First-principles data

| formula | symmetry | method | result |
|---|---|---|---|
| magnesium tetrafluoroborate | C2/c | r2SCAN+rVV10 shifted to the HSE06 gap | long-wavelength index of refraction 1.33; optical dielectric constant 1.77; refractive index n (λ = 589 nm) 1.33; long-wavelength birefringence 0.010; birefringence Δn at 589 nm 0.010; Abbe number 160 |
| barium squarate | I4/mcm | r2SCAN shifted to the HSE06 gap | long-wavelength index of refraction 1.84; optical dielectric constant 3.37; refractive index n (λ = 589 nm) 1.89; long-wavelength birefringence 0.218; birefringence Δn at 589 nm 0.246; Abbe number 20 |
| TlAg2VCl6 | P1 | r2SCAN+U+rVV10 shifted to the HSE06 gap | long-wavelength index of refraction 2.02; optical dielectric constant 4.10; refractive index n (λ = 589 nm) 2.15; long-wavelength birefringence 0.047; birefringence Δn at 589 nm 0.109; optical absorption edge at 1 μm⁻¹ (direct transitions only) 2.34 eV |
| RbTlHgCl4 | P2_1/m | r2SCAN+rVV10 shifted to the HSE06 gap | long-wavelength index of refraction 1.85; optical dielectric constant 3.41; refractive index n (λ = 589 nm) 1.90; long-wavelength birefringence 0.105; birefringence Δn at 589 nm 0.115; Abbe number 25 |
| Na2Cr3NbSe8 | P2/m | r2SCAN shifted to the HSE06 gap | long-wavelength index of refraction 3.58; optical dielectric constant 12.8; refractive index n (λ = 589 nm) 2.97; long-wavelength birefringence 1.425; birefringence Δn at 589 nm 0.219; optical absorption edge at 1 μm⁻¹ (direct transitions only) 0.65 eV |
| TbTaO4 | P2/c | r2SCAN shifted to the HSE06 gap | long-wavelength index of refraction 2.04; optical dielectric constant 4.16; refractive index n (λ = 589 nm) 2.07; long-wavelength birefringence 0.114; birefringence Δn at 589 nm 0.124; Abbe number 44 |
| La2Ag2As3 | C2/m | r2SCAN shifted to the HSE06 gap | long-wavelength index of refraction 4.06; optical dielectric constant 16.5; refractive index n (λ = 589 nm) 4.20; long-wavelength birefringence 0.391; birefringence Δn at 589 nm 1.049; optical absorption edge at 1 μm⁻¹ (direct transitions only) 0.79 eV |
| In7Te10 | R32 | r2SCAN+rVV10 shifted to the HSE06 gap | long-wavelength index of refraction 2.92; optical dielectric constant 8.52; refractive index n (λ = 589 nm) 3.45; long-wavelength birefringence 0.024; birefringence Δn at 589 nm 0.002; optical absorption edge at 1 μm⁻¹ (direct transitions only) 1.81 eV |
| FeV6Sb3O24 | R3 | r2SCAN+U shifted to the HSE06 gap | long-wavelength index of refraction 1.94; optical dielectric constant 3.76; refractive index n (λ = 589 nm) 2.00; long-wavelength birefringence 0.009; birefringence Δn at 589 nm 0.010; Abbe number 20 |
| titanium(IV) pyrophosphate | P2_1/c | r2SCAN shifted to the HSE06 gap | long-wavelength index of refraction 1.77; optical dielectric constant 3.13; refractive index n (λ = 589 nm) 1.81; long-wavelength birefringence 0.062; birefringence Δn at 589 nm 0.070; Abbe number 26 |
| C12H12Br3N2Sb | P-1 | r2SCAN+rVV10 shifted to the HSE06 gap | long-wavelength index of refraction 1.92; optical dielectric constant 3.69; refractive index n (λ = 589 nm) 2.00; long-wavelength birefringence 0.209; birefringence Δn at 589 nm 0.230; Abbe number 16 |
| K3CeBi2Te6 | C2/m | r2SCAN+rVV10 shifted to the HSE06 gap | long-wavelength index of refraction 2.65; optical dielectric constant 7.01; refractive index n (λ = 589 nm) 2.86; long-wavelength birefringence 0.227; birefringence Δn at 589 nm 0.309; optical absorption edge at 1 μm⁻¹ (direct transitions only) 3.60 eV |